DFT results

compound  case  theory  remark  harmonic wavenumber [cm-1]
OH-terminated α-cristobalite SiO₂(101) with 4.9 single Si-OH groups per nm²  gain peak (mostly the O-H stretch of weakly hydrogen-bonded OH bonded to Si) in the infrared difference spectrum (after less before, reacting groups only, field normal to the surface, 20 cm-1 line width) of the step O-HfI3* + H → O-HfI2* + HI (earlier: HfI4 binds at O-H and loses I as HI), A_cell = 1.6 nm²  r²SCAN+rVV10  such values missed their lab check in r2SCAN+rVV10; the product may have lower forms  3552